Simulation summary

According to PET-MAD-S 1.6+D3(BJ) (machine-learned potential), A-La2O3 (strained +3.6% in shear between [0001] and [11-20]) has a strain-induced change in total energy of 3.585 meV/atom and a shearing stress (τ) of 2.024 GPa.
At the AM05 level, rhombohedral yttrium indium gallium nitride (YIn3GaN5) (No. 160) shows a hole effective mass (harmonic mean over directions) of 0.445 m_0.
According to r²SCAN, trigonal intermetallic Ca2Ni3 (No. 164) has a calculated VBM–CBM gap of 0.00 eV.
At the MACE-MPA-0 (machine-learned potential) level, trigonal ordered Mg0.25Cd0.75Te (No. 156) (-1% uniaxial deformation along [1-100]) (remark: without LO-TO splitting) shows a highest phonon wavenumber at q = 0 (without LO–TO splitting) of 238 cm-1.
At the PET-OMat-S (machine-learned potential) level, rhombohedral ordered AlP0.75As0.25 (No. 160) shows a wavenumber of the lowest-lying optical phonon at the Brillouin zone centre (negative if imaginary) of 67.68 cm-1, a lattice thermal conductivity at 300 K, averaged over x, y and z of 46.19 W m⁻¹ K⁻¹, a lattice thermal conductivity perpendicular to the c axis at 300 K of 56.04 W m⁻¹ K⁻¹ and an orientation-averaged phonon thermal conductivity at 300 K for isotopically pure material of 46.19 W m⁻¹ K⁻¹.
At the r²SCAN level, Sc2SbAs (R-3m) shows an electronic density of states near the Fermi level (within about 0.2 eV) of 0.151 states/eV per atom, an average band velocity magnitude at EF of 6.642 10⁵ m/s, a G_Hill of 48.53 GPa, a modulus of elasticity (Hill average) of 121.1 GPa, a stiffness matrix element C11 of 137.8 GPa and a stiffness matrix element C12 of 43.09 GPa.
At the r²SCAN level, orthorhombic Cs2CdSeS (No. 46) shows a formation enthalpy of -1.22 eV per atom.
According to GGA-PBEsol, monoclinic intermetallic NiPt5Cu4Ga2 (No. 12) has an electronic density of states near the Fermi level (within about 0.4 eV) of 0.457 states/eV per atom.
According to DFT-LDA, cubic intermetallic MnPd2Pb (No. 225) (with the lattice vectors of MnPd2Sn) has a net magnetization of 1.02 μB/atom.
According to HISS, trigonal beryllium zinc telluride (BeZn2Te3) (No. 156) (1 GPa) has a wavenumber of the lowest-lying optical phonon at the Brillouin zone centre (negative if imaginary) of 43.16 cm-1.
According to GGA-PBEsol, orthorhombic ordered TiSi0.5Ge0.5 (No. 65) has a formation enthalpy of -0.58 eV per atom.
At the PET-MAD-S 1.6 (machine-learned potential) level, orthorhombic GeTe2 (No. 43) shows a cell volume per atom of 38.1 Å³ per atom.
At the GGA-PBEsol level, tetragonal ZnSiN2 (No. 122) shows a wavenumber of the lowest-lying optical phonon at the Brillouin zone centre (negative if imaginary) of 179.0 cm-1, an average high-frequency dielectric constant of 5.226, a lattice thermal conductivity at 300 K, averaged over x, y and z of 53.86 W m⁻¹ K⁻¹, a lattice thermal conductivity perpendicular to the c axis at 300 K of 52.87 W m⁻¹ K⁻¹, a c-axis component of the lattice thermal conductivity tensor at 300 K of 55.84 W m⁻¹ K⁻¹ and an orientation-averaged phonon thermal conductivity at 300 K for isotopically pure material of 56.65 W m⁻¹ K⁻¹.
At the PET-OMAD-S (machine-learned potential) level, Sc3GaN4 (Pmmm) (remark: without LO-TO splitting) shows a highest phonon wavenumber at q = 0 (without LO–TO splitting) of 662 cm-1.
At the r²SCAN level, hexagonal intermetallic SrPd2In (No. 194) (-1% uniaxial deformation along [11-20]) (remark: without LO-TO splitting) shows a highest phonon wavenumber at q = 0 (without LO–TO splitting) of 188 cm-1.
According to r²SCAN, Au2HgGeS2Se2 (C2) has an average distance from the Au site to its 4 nearest neighbors of 2.718 Å.
At the PET-OMat-S+D3(BJ) (machine-learned potential) level, rhombohedral In3Al2P3Sb2 (No. 160) shows a formation enthalpy of -0.14 eV per atom.
According to PET-OMAD-S (machine-learned potential), monoclinic Sn7Se2Te5 (No. 12) (remark: without LO-TO splitting) has a highest phonon wavenumber at q = 0 (without LO–TO splitting) of 128 cm-1.
At the SOGGA level, rhombohedral intermetallic PtAl3 (No. 166) shows an electronic density of states near the Fermi level (within about 0.2 eV) of 0.296 states/eV per atom and an average band velocity magnitude at EF of 7.324 10⁵ m/s.
At the r²SCAN level, tetragonal silver aluminum selenide (AgAlSe2) (No. 84) shows a formation enthalpy of -0.67 eV per atom.
According to PET-MAD-S 1.6 (machine-learned potential), rhombohedral sodium copper tin chloride (Na2CuSnCl6) (No. 146) (remark: without LO-TO splitting) has a highest phonon wavenumber at q = 0 (without LO–TO splitting) of 235 cm-1.
According to PET-MAD-S 1.6 (machine-learned potential), tetragonal intermetallic Ba2SrNa (No. 99) (remark: without LO-TO splitting) has a highest phonon wavenumber at q = 0 (without LO–TO splitting) of 121 cm-1.
According to RPA@r2SCAN, rhombohedral CaMgPH (No. 166) has a formation enthalpy of -0.92 eV per atom.
At the CHGNet 0.3.0 (machine-learned potential) level, trigonal calcium magnesium nitride (CaMg2N2) (No. 164) (-1.5% uniaxial deformation along [0001]) shows a strain-induced change in total energy of 0.952 meV/atom and a uniaxial stress σ (positive in tension) of -1.372 GPa.